Simulation summary

formula & symmetry & functional & result \\
\hline
rhombohedral Ge$_{3}$Pb$_{3}$C$_{2}$ & R3m, No. 160 & GGA-PBEsol & E$_{form}$ 0.58 eV per atom \\
ZrTiPt2Si2 & P-4m2 & r²SCAN & static dielectric constant κ 20.5 \\